Within LAK ΔSCF on r2SCAN geometries, an In atom (with a share of the trapped electrons; neighbours O at 2.13, 2.14, 2.17 and 2.52 Å; nearest metal Ga at 2.73 Å; 2.66 Å from the defect) at interstitial H (charge -1; as a hydroxyl; nearest metals Ga at 2.4 Å, Zn at 2.6 Å, In at 2.7 Å, In at 2.7 Å and Zn at 3.0 Å) in amorphous In-Ga-Zn oxide (In:Ga:Zn = 1:3:6) (remark: not checked against measurements; a learned potential made the glass; metals trap two of the electrons, and in HSE06 such forms are almost never as stable as charge +1; without the cell's charged background, about 0.2 eV higher per unit of positive charge) is found to have a core-level In 3d binding-energy shift (relative to its element's mean in the defect-free film) of -0.33 eV.

Within HSE06-D3//r2SCAN+rVV10, HNMe2 adsorbed on amorphous Al2O3 with 7.2 F per nm² (coverage 0.90 per nm², intact) (remark: not checked against measurements; one small patch, and a learned potential made the glass; the surface is metastable, as it has a lower form) is found to have an adsorption energy (negative if bound) of -2.03 eV.

Within r2SCAN+rVV10, the reaction O-H* + Ru(EtCp)2 → O-Ru(EtCp)* + EtCpH (Ru(EtCp)2 = bis(ethylcyclopentadienyl)ruthenium) at a full inhibitor layer of 3-hexyne (bound by hexyne + H* → C6H11*; 2.5 per nm²), less one molecule per cell, on a-HfO2 slab with 6.7 surface OH per nm² (1.19 nm² cell) (remark: not checked against measurements; from a constrained structure, not a true saddle; one patch of a glass that a learned potential made) is found to have a transition-state energy (relative to the separated reactants) of 1.37 eV and a shift of the transition-state energy by the inhibitor (inhibited less uninhibited surface, each at its best site) of 0.69 eV.

interstitial H in amorphous InGaZnO4 (mean over sites) was studied in HSE06 hybrid DFT (remark: a learned potential made the glass; not checked against measurements; only 19 of 64 sites gave a value; in r2SCAN it would probably ionise first at some sites; a larger cell would probably lower r2SCAN's barrier at most sites), where its lowest single-hop barrier (charge -1, from H on metal to a hydroxyl) equals 1.26 eV.

Within r2SCAN ΔSCF on r2SCAN+rVV10 geometries, a surface Si atom (bonded to O and 2 Si, and to O of the adsorbate; 1.4 Å below the adsorbate-free surface's top heavy atom) beside reacted acetic acid (inserted into a surface Si-Si bond) on OH/H-terminated Si(100)-(2×1) (one of each per dimer, all OH on the same side of the dimer row) (coverage 0.85 per nm²) (remark: other products may be lower) is found to have a core-level Si 2p3/2 binding energy (from the vacuum level of the adsorbate-free surface, calibrated to one measured line) of 105.26 eV, a core-level Si 2p3/2 binding-energy shift (relative to the substrate's own line) of 1.69 eV, an initial-state part of the Si 2p3/2 shift (relative to the substrate's own line) of 0.94 eV and a final-state (screening) part of the Si 2p3/2 shift (relative to the substrate's own line) of 0.75 eV.

Within ωB97M-V/C-PCM//B3LYP-D4 with no outer waters, the reaction [Ni(C3H2O4)(H2O)4] + C3H2O4²⁻ ⇌ [Ni(C3H2O4)2(H2O)2]²⁻ + 2 H2O in aqueous solution (ligand, in any protonation state: malonate) (remark: the same calculation in ωB97M-V/SMD missed its lab check) is found to have a log10 of the binding constant at 25 °C of 13.7.

Within r2SCAN+rVV10, the reaction O-BCl2* + H → O-BCl* + HCl (ligand's removal by a hydrogen atom; following O-H* + BCl3 → O-BCl2* + HCl; the grafted B is bonded to one O of the surface) on SiO2(101) surface (α-cristobalite) bearing 4.9 OH/nm² as single silanols (1.63 nm² cell) (remark: not checked against measurements) is found to have an adsorption energy before reaction (negative if bound) of -0.09 eV, a reaction energy (from the separated reactants to the separated products) of 0.61 eV, a reaction energy (from the separated reactants to the adsorbed products, before desorption) of 0.19 eV and a desorption energy of the gaseous product of 0.42 eV.

Within DFT (PBEsol), interstitial Ca in HfZrO4 [Pc] (an ordered alloy, in the lowest form on its migration path) (remark: depends on the cell's size; a rival form or path lies close; not checked against measurements) is found to have a lowest principal value of the elastic dipole (positive if it expands the crystal) (charge +2, Fermi level at the valence band top) of 21.1 eV, a middle principal value of the elastic dipole (positive if it expands the crystal) (charge +2, Fermi level at the valence band top) of 25.4 eV and a highest principal value of the elastic dipole (positive if it expands the crystal) (charge +2, Fermi level at the valence band top) of 28.2 eV.

nitrogen substituting for oxygen in amorphous indium gallium zinc oxide (In:Ga:Zn = 4:1:1) (at an O site originally bonded to Ga at 1.85 Å, Ga at 1.87 Å, In at 2.13 Å) was studied in HISS (remark: a learned potential made the glass; not checked against measurements, and a related check on crystals missed; one site in one model), where its reaction energy of filling the O vacancy (negative if favourable) (from ½N2, charge 0 when empty and -1 when filled, Fermi level at the conduction band minimum) equals 0.11 eV and its reaction energy of filling the O vacancy (negative if favourable) (from ½N2, charge +2 when empty and -1 when filled, Fermi level at the conduction band minimum) equals 0.18 eV.

Rh(C2H4)(acac) adsorbed on Rh(211) (acac: acetylacetonate) was studied in RPBE//rev-vdW-DF2 (remark: the same calculation in rev-vdW-DF2 missed its lab check), where its formation energy (against Rh(s), CH4(g), H2O(g) and H2(g)) equals 8.33 eV.

HCOOH on the rutile TiO2 (110) surface, bare (coverage 0.87 per nm², intact) was studied in r2SCAN+rVV10 (remark: depends on the slab's thickness; at best metastable, as a reacted form is lower in r2SCAN+rVV10), where its adsorption energy (negative if bound) equals -1.46 eV.

an isolated pair of neutral Nb and Tc atoms (lowest electronic state found, spin-unrestricted) was studied in scalar-relativistic r2SCAN, where its expectation value of S² (1.3 Å apart) equals 0.40, its expectation value of S² (1.4 Å apart) equals 0.40, its expectation value of S² (1.5 Å apart) equals 0.34, its expectation value of S² (1.6 Å apart) equals 0.24, its expectation value of S² (1.8 Å apart) equals 0.20 and its expectation value of S² (2 Å apart) equals 1.49.

Ti incorporated on the Si sublattice where Si-terminated CoSi2(111) meets Ta-terminated WC-type TaN(0001) in a coincidence lattice (substituting for Si 2.4 Å from the interface plane, one solute atom per 0.86 nm², matched at 7:12 surface cells, rotated by 10.9°, TaN strained by -2.2% and -2.2%) was studied in r2SCAN meta-GGA (remark: not checked against measurements; an idealized interface, with no sites tried inside the TaN), where its segregation energy from a substitutional site in bulk CoSi2 (negative if bound) equals -0.58 eV.

A vacancy of C next to a vacancy of Si in 3C-SiC [F-43m] (3C polytype, charge +1, spin 3/2, about C3v symmetry, nucleus: Si with 4 C at 1.88 to 1.89 Å, 4.61 Å from the atom with the most spin, mean of 3 alike) was studied in HSE06 hybrid DFT (remark: a state with opposed spins is lower; not HSE06's ground state; the isotropic part lacks core polarization), where its principal ²⁹Si hyperfine value (smallest in size) equals -1.80 MHz, its principal ²⁹Si hyperfine value (middle in size) equals -1.86 MHz and its principal ²⁹Si hyperfine value (largest in size) equals -3.13 MHz.

Substitutional Zr on the Pt site at the (111) intrinsic stacking fault in cubic Pt [Fm-3m, no. 225] was studied in RPBE on r2SCAN geometries (remark: not checked against measurements), where its segregation energy (on the site nearest the fault plane, negative if bound) equals -0.136 eV.

Within r2SCAN on r2SCAN+rVV10 geometries, a C atom (bonded to 2 H and 2 C; one of 2 alike) of gaseous trimethyl(pyrrolidino)silane (SiMe3(NC4H8)) (isolated molecule) is found to have a Bader charge of C (ground state) of 0.02 e and a Bader charge of C (with the core hole, counting its charge) of -1.09 e.

Within r2SCAN+rVV10, the band of the antisymmetric N-H stretch of hydrogen-bonded NH2 bonded to Si (the higher in wavenumber of 2 such; one mode per cell) at the reacting site after the step N-MoF5* + NH3 → N-MoF4(NH2)* + HF (earlier: MoF6 binds at N-H and loses F as HF; one surface proton had also moved) on β-Si3N4(0001) surface terminated with 6.0 NH2 and 6.0 NH per nm² (1.5 nm² cell) (remark: such values missed their lab check in r2SCAN+rVV10; the product may have lower forms; rough for a hydrogen-bonded group) is found to have an anharmonic wavenumber (Morse estimate) of 3496 cm-1.

Within optB88-vdW//r2SCAN+rVV10, the reaction Ru(cymene)(chd) → Ru(cymene)* + chd* (Ru(cymene)(chd) = (1,3-cyclohexadiene)(p-cymene)ruthenium) at a full inhibitor layer of butanethiol (bound by BuSH → C4H9S* + ½ H2; 5.7 per nm²), less one molecule per cell, on clean ruthenium (0001) surface (1.57 nm² cell) (remark: not checked against measurements; from a constrained structure, not a true saddle) is found to have a transition-state energy (relative to the separated reactants) of 5.28 eV, an activation barrier (from the adsorbed state) of 6.36 eV and a shift of the transition-state energy by the inhibitor (inhibited less uninhibited surface, each at its best site) of 7.34 eV.

The reaction [C2H3O2]* + Mo(NMe2)4 → NMe2* + [C2H3O2]Mo(NMe2)3* (Mo(NMe2)4 = tetrakis(dimethylamido)molybdenum) at a full inhibitor layer of acetic acid (bound by AcOH → C2H3O2* + ½ H2; 7.4 per nm²), less one molecule per cell, on clean tungsten (110) surface (1.48 nm² cell, gas at 10 Pa) was studied in transition-state theory on optB88-vdW//r2SCAN+rVV10 (remark: not checked against measurements; a structure isn't fully relaxed; from a constrained structure, not a true saddle; the final products' energy is unknown; with estimated vibrations), where its log10 of the net rate per site in s⁻¹, ignoring competing reactions (150 °C) equals -78.1, its log10 of the net rate per site in s⁻¹, ignoring competing reactions (250 °C) equals -64.4 and its log10 of the net rate per site in s⁻¹, ignoring competing reactions (350 °C) equals -55.0.

Within B2GP-PLYP-D3(BJ)//ωB97X-D3(BJ), the gas-phase dissociation La(SiH3)3 → La(SiH3)2 + SiH3 (remark: not checked against measurements) is found to have a bond dissociation energy at 0 K of 2.37 eV.

oxygen vacancy in amorphous gallium–zinc oxide (Ga:Zn atomic ratio 1:1) (162-atom sample no. 2) was studied in r2SCAN meta-GGA (remark: a learned potential made the glass; not checked against measurements; the RPA puts such levels lower in energy), where its transition level below conduction band (+2/0, between each charge's most stable site) equals -0.36 eV.

An O atom (neighbours Ga at 1.84 Å (which has 4 O), Zn at 2.09 Å (4 O), In at 2.23 Å (6 O), In at 2.30 Å (6 O)) in a-InGaZnO (In:Ga:Zn = 2:1:2) (defect-free, quenched sample 4, 1 eV broadening, energy scale calibrated to ZnO's measured peak) was studied in LAK with a full core hole on r2SCAN geometries (remark: such values missed their lab check; a learned potential made the glass), where its onset of the O K-edge absorption (where the cross-section reaches 0.25 Mb) equals 531.94 eV, its centroid of the O K-edge absorption (over 528 to 548 eV) equals 538.66 eV, its peak energy of the O K-edge absorption (1st of 4 peaks) equals 534.0 eV, its peak energy of the O K-edge absorption (2nd of 4 peaks) equals 537.9 eV, its peak energy of the O K-edge absorption (3rd of 4 peaks) equals 541.2 eV and its peak energy of the O K-edge absorption (4th of 4 peaks) equals 546.1 eV.

Within PBEsol on r2SCAN geometries, a single interstitial Al atom in a-Ta3N5 (Fermi level at mid-gap) (remark: not checked against measurements; a learned potential made the glass) is found to have a most stable charge state of 3 e.

A magnesium substitutional on aluminum (Mg_Al) in zincblende AlAs [F-43m, no. 216] (charge -1, no free-carrier scattering, 1e20 defects/cm³) was studied in r2SCAN + T-matrix and Boltzmann transport (remark: this method missed its lab check on dopants that give free carriers; the defect's scattering is probably a little low), where its lattice thermal conductivity at 300 K (with only the defect's force-constant change) equals 54.3 W/(m K).

the reaction of NH2OH, via its O atom, with the SiO2 cluster model Si(OSiH3)2(OH)-OSiH3 that breaks the Si–O bond in aqueous solution (3 further explicit waters, etchant at 1 mol/L, associative path) was studied in ωB97M-V/C-PCM//B3LYP-D4 (remark: this method missed its lab check; in ωB97M-V/SMD it lies below a neighboring minimum, so is no barrier from that side), where its Gibbs energy of the second transition state relative to the separated reactants (H transfer, 25 °C) equals 92.9 kJ/mol and its Gibbs energy of the third transition state relative to the separated reactants (Si-O breaks, 25 °C) equals 89.1 kJ/mol.

Within r2SCAN+rVV10, bromine-modified NiSi(010) (initially bare, 14.2 adsorbed Br/nm², Pnma indexing with b as the smallest lattice constant) (1.13 nm² cell) (remark: a rebuilt layer, which a real surface needn't reach; from a provisional projection; the starting surface has a lower form) is found to have a mean ICOHP of the intact back bonds to Ni, Si before the modification (surface Si bonded to 1 Br of the added atoms) of -2.22 eV and a mean ICOHP of the intact back bonds to Ni, Si after the modification (surface Si bonded to 1 Br of the added atoms) of -2.33 eV.

An N atom (in C3H9AlN; bonded to 3 C and Al) of reacted AlH3(NMe3) (split into C3H9AlN (on Ir) and 3 × H (on Ir)) on bare Ir(111) (coverage 0.98 per nm²) was studied in RPBE ΔSCF on r2SCAN+rVV10 geometries (remark: not checked against measurements; other products may be lower; the hole is probably overscreened in this small cell), where its core-level N 1s binding-energy shift (relative to N bonded to 3 C and Al in gaseous AlH3(NMe3), after adding the adsorbate-free surface's work function) equals 1.20 eV.

dissociative electron ionisation of an isolated Cr(OH)2 molecule into Cr(OH)⁺, neutral OH and 2 outgoing electrons was studied in r2SCAN-D4//ωB97X-D3(BJ) (remark: not checked against measurements), where its thermochemical threshold energy at 0 K equals 11.88 eV.

the gas-phase dissociative electron attachment e⁻ + GaMe(NMe2)2 → Ga(NMe2)2 + CH3⁻ was studied in B2GP-PLYP-D3(BJ)//ωB97X-D3(BJ) (remark: not checked against measurements), where its thermochemical threshold energy at 0 K equals 3.28 eV.

The reaction Si-O + HF → Si-F + H-O of one molecule with one Si-O bond in amorphous SiO2 with one OH group to six Si (modelled as Si36O75H6) (at one 1.62 Å bond picked as typical, with the attacked Si bonded to 4 O, and the leaving O to 2 Si at an angle of 131° to the bond) was studied in PBE0-D3(BJ) on r2SCAN+rVV10 geometries (remark: barely checked against measurements; the glass is a bond-switching model; probably about 0.2 eV too low, to judge by coupled cluster on molecules; the attacked bond doesn't fully break), where its transition-state energy (relative to the free gas and the empty glass) equals 1.08 eV and its activation barrier (from the molecule's lowest state beside the bond) equals 0.73 eV.

gaseous ZrCl (name: zirconium monochloride) was studied in PBE0-D3(BJ)//ωB97X-D3(BJ) (remark: a ground state's spin is unsure), where its vertical ionization energy equals 6.76 eV.

wurtzite AlN with 16.7% Mg and 8.33% Ta on the cation sublattice ((0001) film at 0% biaxial strain, one quasi-random Al36Mg8Ta4N48 cell) was studied in r2SCAN meta-GGA (remark: not checked against measurements), where its longitudinal sound speed along c at open circuit equals 8.91 km/s.